Simulation summary

When rhombohedral Ag₃SCl in No. 146 is calculated with DFT (PBEsol) (remark: doubtful), the ε(0) is 14.9.